First-principles data

1. B2NP (space group R3m): GFN1-xTB (tight binding) elastic Debye temperature θD 1178 K
2. ZrV3Co2 (space group Fmm2): MACE-MPA-0 (machine-learned potential) elastic Debye temperature θD 271.0 K
3. MgLu3O (space group Pm-3m): r²SCAN elastic Debye temperature θD 294.9 K
4. ScHfP2 (space group P4/mmm): GGA-PBEsol elastic Debye temperature θD 439.3 K
5. Ba2CaSb2 (space group P-3m1): vdW-DF-cx elastic Debye temperature θD 124.7 K
6. CaMg2P2 (space group P-3m1): LDA elastic Debye temperature θD 523.5 K
7. La2AlCd (space group P4/mmm): HISS elastic Debye temperature θD 239.3 K
8. MoV3C4 (space group Pmm2): GGA-PBEsol elastic Debye temperature θD 469.0 K